Simulation summary

When a Mg–Hf defect pair (Mg_Al–Hf_Al) in θ-alumina (defect charge -1, S = 1/2, Al positions (6 × O, d_avg = 1.93 Å) and (6 × O, d_avg = 1.93 Å), ~C1 point symmetry) is calculated with r²SCAN on HSE06 geometries, the total spin-up minus spin-down population of the Al atoms is 0.23 electrons, the total spin-up minus spin-down population of the Hf atoms is 0.41 electrons, the total spin-up minus spin-down population of the Mg atoms is 0.00 electrons and the total spin-up minus spin-down population of the O atoms is 0.37 electrons. We ran PBEsol on HSE06 geometries on a Zn–Ge defect pair (Zn_Al–Ge_Al) in AlN (aluminum nitride) (q = -1, S = 1/2, approximately C1 symmetry) (remark: this charge is never the stable one) and found that its total spin-up minus spin-down population of the Al atoms is 0.22 electrons, its total spin-up minus spin-down population of the Ge atoms is 0.23 electrons, its total spin-up minus spin-down population of the N atoms is 0.55 electrons and its total spin-up minus spin-down population of the Zn atoms is 0.00 electrons. We ran DD-PBE0 on HSE06 geometries on a S–Al defect pair (S_O–Al_Hf) in monoclinic hafnium oxide in P21/c, no. 14 (0 charge state, spin-1/2, at the O site with 3 Hf neighbors at an average distance of 2.08 Å, near-C1 symmetry) (remark: this charge is never the stable one) and found that its total spin-up minus spin-down population of the Al atoms is 0.00 electrons, its total spin-up minus spin-down population of the Hf atoms is 0.05 electrons, its total spin-up minus spin-down population of the O atoms is 0.48 electrons and its total spin-up minus spin-down population of the S atoms is 0.47 electrons.